Simulation summary

- rhombohedral Cu$_3$VSSe$_3$ [R3m]: r²SCAN hole eff. mass (directional harmonic avg.) 0.597 m_0, shear modulus (VRH average) 24.83 GPa, aggregate Young's modulus Y (VRH) 62.16 GPa, second-order elastic constant C$_{11}$ 75.42 GPa, second-order elastic constant C$_{12}$ 24.64 GPa, second-order elastic constant C$_{13}$ 27.09 GPa
- monoclinic InGa$_5$P$_2$As$_4$ [Pm]: GGA-PBEsol hole eff. mass (directional harmonic avg.) 0.095 m_0, shear modulus (VRH average) 42.16 GPa, aggregate Young's modulus Y (VRH) 105.6 GPa, highest Γ-point phonon frequency of the simulation cell 350.5 cm⁻¹, mixing enthalpy with respect to Pm In$_3$PAs$_2$ and Pm Ga$_3$PAs$_2$ 13.13 meV/atom, Voigt-Reuss-Hill Poisson ratio ν$_{VRH}$ 0.253
- trigonal La$_3$Al$_5$SnO$_{14}$ [P321]: EV93 hole eff. mass (directional harmonic avg.) 3.095 m_0
- YTaN2O [Ima2]: MVS hole eff. mass (directional harmonic avg.) 1.479 m_0
- hexagonal SrZnOTe [P6$_3$mc]: GGA-PBEsol hole eff. mass (directional harmonic avg.) 0.307 m_0, shear modulus (VRH average) 25.94 GPa, aggregate Young's modulus Y (VRH) 66.67 GPa, second-order elastic constant C$_{11}$ 101.2 GPa, second-order elastic constant C$_{12}$ 46.68 GPa
- monoclinic Na$_2$LaYTe$_2$S$_2$ [P2/m]: r²SCAN (remark: doubtful) hole eff. mass (directional harmonic avg.) 0.571 m_0
- IrI3 [C2/m]: rev-vdW-DF2 hole eff. mass (directional harmonic avg.) 1.361 m_0
- trigonal PbGeTeO$_6$ [P312]: r²SCAN hole eff. mass (directional harmonic avg.) 0.654 m_0
- monoclinic Cd$_8$Se$_3$STe$_4$ [Pm]: MS1 hole eff. mass (directional harmonic avg.) 0.201 m_0
- trigonal InAl$_3$P$_2$Sb$_2$ [P3m1]: SCAN+rVV10 hole eff. mass (directional harmonic avg.) 0.256 m_0
- rhombohedral Bi$_3$ScO$_6$ [R$\bar{3}$]: GGA-PBEsol (remark: doubtful) hole eff. mass (directional harmonic avg.) 1.247 m_0
- tetragonal KLiAgVO$_4$ [I$\bar{4}$]: optB88-vdW (remark: doubtful) hole eff. mass (directional harmonic avg.) 4.891 m_0